A film with its surfaces parallel to the (111) planes of chromium (about 7 Å thick, with V for the outermost Cr) was studied in r2SCAN, where its work function equals 3.82 eV.
The (010) face of tantalum pentoxide [Pmmn, no. 59] (13.1 Å film) was studied in revPBE, where its EA equals 4.10 eV. In the lab, Ta2O5 (phase not stated) shows an electron affinity of 3.3 eV.